tetragonal Zn₂HgCdS₄ (I4̄2m, #121), uniaxial strain ε = +1% along [001]
functional: HSE
V/N: 23 Å3/atom

trigonal TaZr₃Si₂ (P3̄m1, #164)
functional: SG4
N(E) within ~0.2 eV of E_F: 0.634 states/eV per atom